formula  space group  system  method  remark  energy of formation [eV]
P3 Pd6 Y2  P31m  neutral antisite P on the Pd sublattice (10-fold site), 33-atom supercell, referenced to the pure elements  PET-OMAD-S (machine-learned potential)  -  0.23
I1 O2  P2_1/c  neutral I vacancy defect (4-fold site), supercell of 24 atoms, under oxygen-rich conditions  LDA  doubtful: it includes the strain energy of another functional's geometry  2.49
In2 Se1  P6_3/mmc  neutral Se vacancy defect, supercell of 24 atoms, under indium-rich conditions  AM05  doubtful: it includes the strain energy of another functional's geometry  1.18
As1 P1 Sc2  P4/mmm  neutral Li interstitial defect, 32-atom supercell, referenced to the pure elements  PBEsol  -  0.60
InB4P5  Cm  neutral P vacancy (next to 3 B), 30-atom cell, from the pure elements  PET-OMat-S (machine-learned potential)  -  1.75
Ga3 P1 Sb2  R3  neutral antisite Ga on the Sb sublattice (site 2 of 2), 24-atom supercell, referenced to the pure elements  r2SCAN+D3(BJ)-ATM  -  1.44
Mo3 Si4 Zr2  P2_1/c  neutral Si vacancy defect (next to 5 Mo, 1 Si and 3 Zr), 36-atom supercell, referenced to the pure elements  r2SCAN  -  2.45
Ag1 S2  P2/c  neutral Ag vacancy defect (site 1 of 2), supercell of 24 atoms, under silver-rich conditions  PET-OMAD-S (machine-learned potential)  -  1.24
Al4 La1  I4/mmm  neutral B interstitial defect, supercell of 25 atoms, under lanthanum-rich conditions  PET-OMAD-S (machine-learned potential)  -  1.72
Hg4 S1 Se1 Te2  I-42m  neutral antisite Hg on the S sublattice, 32-atom supercell, referenced to the pure elements  mBEEF  doubtful: it includes the strain energy of another functional's geometry  1.37
Li2 Mn1 Se4 Zr1  P2/m  neutral antisite Mn on the Li sublattice (site 1 of 2), 32-atom supercell, referenced to the pure elements  PBEsol  not the ground state  2.20
Bi2 Pd9 Zn1  P4/mmm  neutral antisite Zn on the Pd sublattice (site 4 of 4), 24-atom supercell, referenced to the pure elements  PET-MAD-S 1.6 (machine-learned potential)  -  -0.36
N2 Pt1 Y2  I4/mmm  neutral antisite Pt on the Y sublattice, 25-atom supercell, referenced to the pure elements  r2SCAN+SOC  doubtful: it includes the strain energy of another functional's geometry  6.75
MgTiPd  P4/nmm  neutral Pd-on-Ti antisite, 54-atom cell, from the pure elements  r2SCAN  doubtful  0.52
Ca1 F2  P-62m  neutral F vacancy defect (4-fold site), supercell of 54 atoms, under calcium-rich conditions  AM05  doubtful: it includes the strain energy of another functional's geometry  0.83
Rh3 Si1 Y2  P6_3/mmc  neutral Rh vacancy defect, 36-atom supercell, referenced to the pure elements  vdW-DF-C09  doubtful: it includes the strain energy of another functional's geometry  2.84
Al3 Ru8 Ti5  P2/m  neutral antisite Ru on the Ti sublattice (next to 1 Al, 8 Ru and 5 Ti), 32-atom supercell, referenced to the pure elements  HSE06  doubtful: it includes the strain energy of another functional's geometry  3.36
Ca5 Mg1  P-62m  neutral Ca vacancy defect (next to 9 Ca and 3 Mg), supercell of 36 atoms, under magnesium-rich conditions  PET-OMat-S (machine-learned potential)  -  0.81
Pd1 Sn1 Te4  P2/m  neutral antisite Sn on the Te sublattice (7-fold site), 24-atom supercell, referenced to the pure elements  PBEsol  -  -0.18
Co1 F6 Hf1  Fm-3m  neutral Co vacancy defect, 32-atom supercell, referenced to the pure elements  PBEsol  -  3.40
HfZr5C5  P-1  neutral Zr vacancy (site 1 of 3), 33-atom cell, from the pure elements  vdW-DF2  doubtful: it includes the strain energy of another functional's geometry  4.18
Hg2 O7 Sb2  Fd-3m  neutral antisite Hg on the Sb sublattice, 44-atom supercell, referenced to the pure elements  r2SCAN  doubtful: a missing or small moment may come from starting with too little spin, or none  8.27
Ag9 Bi1 In2  P4/mmm  neutral In vacancy defect, 24-atom supercell, referenced to the pure elements  PET-OMat-S (machine-learned potential)  -  0.86
Sr2Au3Bi  Fmmm  neutral Sr vacancy (13-fold site), 36-atom cell, from the pure elements  HSE06  doubtful: it includes the strain energy of another functional's geometry  3.43
Ga1 In7 Te8  C2  neutral In vacancy defect (site 4 of 5), 32-atom supercell, referenced to the pure elements  LDA  doubtful: it includes the strain energy of another functional's geometry  0.40
Mg2 S5 Se1 Zn4  Cm  neutral Mg vacancy defect (site 1 of 2), 36-atom supercell, referenced to the pure elements  r2SCAN+D3(BJ)-ATM  -  6.19
Ba3 S4 Sn1  Pmm2  neutral antisite S on the Sn sublattice, 32-atom supercell, referenced to the pure elements  vdW-DF3-opt1  doubtful: it includes the strain energy of another functional's geometry  0.58
TaMo2N3  P-31m  neutral N vacancy, 36-atom cell, from the pure elements  r2SCAN  -  2.27
Ag1 Ba3 O9 Sb2  P-3m1  neutral H interstitial defect, 45-atom supercell, referenced to the pure elements  PBEsol  doubtful: a missing or small moment may come from starting with too little spin, or none  -1.04
Cs4ZnAs2  R-3m  neutral Cs vacancy (4-fold site), 28-atom cell, from the pure elements  r2SCAN  -  1.81
Al6 Co1 Cu2 Ni3  Amm2  neutral Cu vacancy defect (14-fold site), 24-atom supercell, referenced to the pure elements  BLYP  doubtful: it includes the strain energy of another functional's geometry  -0.38
Al2 As3 In2 N1  Amm2  neutral As vacancy defect (site 2 of 2), 32-atom supercell, referenced to the pure elements  PET-MAD-S 1.6 (machine-learned potential)  -  1.51